Computed values

Compound; Space group; System; Method; Calculated E_g (direct) [eV]
NaAgF2; No. 11; ε_[100] = -1%, uniaxial; evGW@r²SCAN; 4.882